crystal, symmetry, theory, result
NaGeBO4, R3c, r²SCAN+rVV10, lowest optical phonon frequency at Γ 67 1/cm; maximum phonon frequency ω_max at Γ (with NAC) 1090 1/cm
RbNaZnTe2, No. 36, r²SCAN+rVV10, lowest optical phonon frequency at Γ 29 1/cm; maximum phonon frequency ω_max at Γ (with NAC) 248 1/cm
beta-SbO2, C2/c, r²SCAN+rVV10, lowest optical phonon frequency at Γ 90 1/cm; maximum phonon frequency ω_max at Γ (with NAC) 803 1/cm
BiScB2S6, R-3, r²SCAN+rVV10, lowest optical phonon frequency at Γ 50 1/cm; maximum phonon frequency ω_max at Γ (with NAC) 865 1/cm
KBi(IO3)4, No. 18, r²SCAN+rVV10, lowest optical phonon frequency at Γ 40 1/cm; maximum phonon frequency ω_max at Γ (with NAC) 809 1/cm; minimum eigenvalue of the static dielectric tensor 12.40
Rb3NbTe4, No. 36, r²SCAN+rVV10, lowest optical phonon frequency at Γ 19 1/cm; maximum phonon frequency ω_max at Γ (with NAC) 265 1/cm
NaLi3I4, No. 166, r²SCAN+rVV10, lowest optical phonon frequency at Γ 37 1/cm; maximum phonon frequency ω_max at Γ (with NAC) 299 1/cm
HfSe2I2, C2/m, r²SCAN+rVV10, lowest optical phonon frequency at Γ 47 1/cm; maximum phonon frequency ω_max at Γ (with NAC) 315 1/cm